Computed values

| formula | symmetry | system | method | remark | result |
|---|---|---|---|---|---|
| gas-phase oxidative addition of H2O to Pt(PF3)3 to form PtH(OH)(PF3)3 | - | - | ωB97X-D3(BJ) | - | Hirshfeld charge on the Pt in the first reactant -0.03 e; O-H distance (reacting bond in the second reactant) 0.96 Å; O-H Mayer bond order (reacting bond in the second reactant) 1.00; Hirshfeld charge on the O in the second reactant -0.33 e |
| Ce-doped Pca21 HfO2, 6.25% of cation sites, with (010)-layered dopants occupying adjacent cation planes in sequence | - | uniform switching with interconversion of polar and spacer layers, Hf30Ce2O64 supercell, no external stress | r²SCAN | not checked against measurements; another path to the same state is lower | switching barrier 61.2 meV per formula unit |
| the gas-phase dissociative ionization e⁻ + tfac → CH3C(O)CHCO⁺ + CF3 + 2 e⁻ | - | parent molecule: the neutral radical of the trifluoroacetylacetonato ligand | ωB97M-V//ωB97X-D3(BJ) | not checked against measurements | thermochemical threshold energy at 0 K 10.70 eV |
| clean (110) surface of Ta | - | reaction Ru(dmbd)(CO)3 → Ru(dmbd)(CO)2* + CO* (dissociative adsorption; dmbd = 2,3-dimethylbutadiene), 1.23 nm² surface cell | r²SCAN+rVV10 | - | Ru-C distance at the transition state (a bond that the reaction breaks) 2.18 Å; lower bound on the transition state's imaginary frequency 113 cm-1 |
| wurtzite AlN with 16.7% Ca and 16.7% Hf on the cation sublattice | - | (0001) growth plane, -2% biaxial strain, disorder represented by a single quasi-random Al32Ca8Hf8N48 supercell | r²SCAN | not checked against measurements | longitudinal sound speed along c at open circuit 7.65 km/s |
| CoSi | P213 | Zn on Si's site | RPBE | not checked against measurements | formation energy relative to that of Zn's most stable site (extreme Co-rich limit, where a native defect costs no energy) 0.00 eV; formation energy relative to that of Zn's most stable site (extreme Si-rich limit, where a native defect costs no energy) 0.56 eV; formation energy relative to that of Zn's most stable site (chemical potentials midway between their two extremes) 0.00 eV |
| the transition state of the gas-phase ligand exchange SiHCl3 + AlI3 → SiCl3I + AlHI2 | - | singlet path | ωB97X-D3(BJ) | - | magnitude of the imaginary frequency 82 cm-1; Si-Al distance (additional bond between the two reactants) 2.95 Å; Si-Al Mayer bond order (additional bond between the two reactants) 0.17; total Hirshfeld charge on the first reactant's atoms -0.06 e |
| pyridine adsorbed on 4H-SiC(0001), with one H on each top Si atom | - | associative (non-dissociative) adsorption at 1.02 nm⁻² | ωB97M-V//r²SCAN+rVV10 | not checked against measurements | adsorption energy (negative if bound) -0.45 eV |
| the fifth transition state in the aqueous cleavage of the Si-N bond of Si(NH2)3-NHSiH3 (a cluster model of silicon nitride) by water (helped by H3PO4) | - | 3 further explicit waters, etchant at 1 mol/L, associative path; at this point: H transfer | ωB97M-V/SMD//B3LYP-D4 | - | Si-N Wiberg bond order (bond to the leaving group) 0.45; intrinsic atomic orbital charge on the central Si 1.74 e; intrinsic atomic orbital charge on the leaving N -0.93 e |
| gaseous GeMe(vinyl) | - | name: methyl(vinyl)germanium | ωB97M-V//ωB97X-D3(BJ) | - | Ge 4p share of the orbital emptied by vertical ionization 47 %; Ge 4s share of the orbital emptied by vertical ionization 21 %; C 2p share of the orbital emptied by vertical ionization 20 %; H 1s share of the orbital emptied by vertical ionization 7 %; root-mean-square radius of the orbital emptied by vertical ionization 1.8 Å |
| bare Ru(0001) | - | band of the antisymmetric Ru-O stretch of O bonded to three Ru (4 modes per cell) at the reacting site after the step O2 → O* + O* (O2 dissociates at its O-O bond), 1.0 nm² cell | r²SCAN+rVV10 | the product may have lower forms | mean length of the stretching bonds 1.999 Å; Cartesian force constant between the bond's two atoms (along the bond) 9.4 eV/Å² |
| F_O in amorphous In-Ga oxide (In:Ga = 3:1) | - | charge -1, as a fluoride ion, with two electrons trapped near it, with F bonded to Ga at 2.01 Å, In at 2.24 Å, In at 2.30 Å | r²SCAN | a learned potential made the glass; in a larger cell the conduction band may take its electrons | highest harmonic wavenumber of the defect's atoms, with the host held 374 cm-1; Bader charge of that F -0.82 e |